Simulation summary

1. tetragonal Li5LaSi4 [No. 83]: DFT (PBE) V/N 18 Å³/atom